DFT results

TaNbSe8 (100) in P422, film thickness 18.0 Å by DFT (LDA) -> density of states within about 0.2 eV of the Fermi energy 0.299 states/eV per atom
HfSi in P63/mmc by DFT-PBEsol -> density of states within about 0.2 eV of the Fermi energy 0.337 states/eV per atom
NiZnAl4 (100) in I422, film thickness 9.1 Å by DFT-PBEsol -> density of states within about 0.2 eV of the Fermi energy 0.420 states/eV per atom
Hf2Zr2N3 (11-20) in R3m, film thickness 4.8 Å by DFT-PBE -> density of states within about 0.2 eV of the Fermi energy 0.720 states/eV per atom
NiFe (11-20) in P-6m2, film thickness 8.6 Å by DFT-r2SCAN -> density of states within about 0.2 eV of the Fermi energy 0.689 states/eV per atom, largest single-site spin moment (m_max) 3.143 μ_B
AlCu (11-20) in P-6m2, film thickness 8.3 Å by r2SCAN+D4 -> density of states within about 0.2 eV of the Fermi energy 0.343 states/eV per atom
Mn3Si in Fm-3m, (110) surface, 7.9 Å film by DFT-PBEsol (remark: doubtful) -> density of states within about 0.2 eV of the Fermi energy 1.128 states/eV per atom, largest single-site spin moment (m_max) 1.867 μ_B
L10 MnGa in P4/mmm by DFT-r2SCAN -> density of states within about 0.2 eV of the Fermi energy 0.512 states/eV per atom, ⟨vF⟩ 5.074 10⁵ m/s, degree of spin polarisation around EF -19.44 %, largest single-site spin moment (m_max) 2.992 μ_B
CrTiHfN3 in Imm2, (010) surface, 8.6 Å film by optB88-vdW -> density of states within about 0.2 eV of the Fermi energy 0.241 states/eV per atom, degree of spin polarisation around EF -50.51 %, largest single-site spin moment (m_max) 3.202 μ_B
4H-Ag by RPBE -> density of states within about 0.2 eV of the Fermi energy 0.268 states/eV per atom, ⟨vF⟩ 13.82 10⁵ m/s
TiSi, slab cut parallel to the (100) plane, t ≈ 7 Å, outermost Ti atoms replaced with Ta by DFT-PBE -> density of states within about 0.2 eV of the Fermi energy 0.685 states/eV per atom
fluorite-type Al2Cu (110), film thickness 4.1 Å by DFT-r2SCAN (remark: doubtful) -> density of states within about 0.2 eV of the Fermi energy 0.447 states/eV per atom
ZrB2, slab cut parallel to the (11-20) plane, t ≈ 8 Å, outermost Zr atoms replaced with Sc by WC -> density of states within about 0.2 eV of the Fermi energy 0.386 states/eV per atom
InNbSi2 (11-20) in R3m, film thickness 3.4 Å by DFT (LDA) (remark: doubtful) -> density of states within about 0.2 eV of the Fermi energy 0.407 states/eV per atom
MgSn, (100) film, about 11 Å thick (on the ordered crystal's own axes) by PBE+SOC -> density of states within about 0.2 eV of the Fermi energy 0.430 states/eV per atom
TiN (110), film thickness 4.5 Å by DFT-r2SCAN -> density of states within about 0.2 eV of the Fermi energy 0.488 states/eV per atom
ZrTaMo (010) in Cmmm, film thickness 20.8 Å by WC -> density of states within about 0.2 eV of the Fermi energy 1.266 states/eV per atom
VSi (010) in Amm2, film thickness 6.0 Å by DFT-PBE -> density of states within about 0.2 eV of the Fermi energy 0.705 states/eV per atom
TiSi2-type TiGe2 by WC -> density of states within about 0.2 eV of the Fermi energy 0.373 states/eV per atom
Sn2SiGe3 in Cm by DFT-PBEsol (remark: doubtful) -> density of states within about 0.2 eV of the Fermi energy 0.026 states/eV per atom
C11b NbSi2 (001) in I4/mmm, film thickness 12.3 Å by DFT-PBE -> density of states within about 0.2 eV of the Fermi energy 0.359 states/eV per atom
orthorhombic PtSi (100), film thickness 11.2 Å by DFT-PBEsol -> density of states within about 0.2 eV of the Fermi energy 0.279 states/eV per atom
Ta2NbN3 (10-10) in P-62m, film thickness 9.0 Å by DFT-PBE -> density of states within about 0.2 eV of the Fermi energy 0.495 states/eV per atom
Au (110), film thickness 4.3 Å by PW91 -> density of states within about 0.2 eV of the Fermi energy 0.384 states/eV per atom